Calculated properties

ωB97M-V//ωB97X-D3(BJ) predicts that gaseous HfFCl2 (name: dichlorofluorohafnium) (remark: not checked against measurements) has a vertical ionization energy of 8.14 eV, an adiabatic ionization energy of 7.86 eV, a vertical electron affinity of 1.29 eV, an adiabatic electron affinity of 1.34 eV and an anion vertical detachment energy of 1.47 eV.

ωB97M-V//ωB97X-D3(BJ) gives gaseous ZnEt(NEt2) (name: (diethylamido)(ethyl)zinc) (remark: not checked against measurements) a vertical ionization energy of 7.34 eV and an adiabatic ionization energy of 7.12 eV.